First-principles data

compound  symmetry  case  functional  remark  result
Y2InSc3O6  C2/m  -  r2SCAN  -  E_form -2.7 eV atom⁻¹
Hg2Zn4S3Se3  P3m1  +2% uniaxial strain along [0001], other dimensions held  Stillinger-Weber (force field)  -  minimum optical phonon frequency ω_min at the Γ point (imaginary modes negative) 28.01 1/cm
LaZnPO  R-3m  -3% [11-20] uniaxial strain  r2SCAN  -  minimum optical phonon frequency ω_min at the Γ point (imaginary modes negative) 73.32 1/cm
BAl4N2As3  I-4m2  -  HSE06  without LO-TO splitting  highest Γ-point phonon frequency 650 1/cm
Heusler Fe2GaV  -  biaxially strained by -1.5% in the (001) plane  HSE06  -  calculated band-gap energy 1.0 eV
Cd3Zn2S4Se  R3m  [11-20] axis strained by -1.5%, remaining dimensions unchanged  HSE06  -  minimum optical phonon frequency ω_min at the Γ point (imaginary modes negative) 28.21 1/cm
CsBe2Cl5  C2  -  r2SCAN0  -  calculated band-gap energy 8.5 eV
CoAuBi3  P21/m  biaxially strained by +1% in the (001) plane  r2SCAN  -  mean atomic volume 25 A^3/atom
CaHg4S3Te2  R3m  -  r2SCAN  -  mass density 6.433 g/cm^3; avg. NN distance rNN 2.659 Å; a 4.383 Å; c-axis length 55.57 Å; Ca-site bond length averaged over the 4 nearest neighbours 2.983 Å
Zr3HfZn4  P4/mmm  -  WC  -  E_form -0.3 eV atom⁻¹
CsLiO2Cl  Cm  -  PBEsol  -  minimum optical phonon frequency ω_min at the Γ point (imaginary modes negative) 54.66 1/cm
ZrSn2S3Se3  P3m1  +0.5% biaxial strain in the (0001) plane  rVV10  -  minimum optical phonon frequency ω_min at the Γ point (imaginary modes negative) 20.20 1/cm
Hf3Ru6In2Ga  Immm  -  PBEsol  -  E_form -0.4 eV atom⁻¹
Hf2TiSnS4Se4  C2/m  -  vdW-DF-cx  -  DOS within ~0.4 eV of EF 0.186 states/eV per atom
BiAlSe3  R3m  -  optB86b-vdW  -  mean atomic volume 25 A^3/atom
Ge2ScSbSe5  R3m  -  HSE12+SOC  doubtful: the gap is so narrow that the bands may be crossed or inverted  calculated band-gap energy 0.1 eV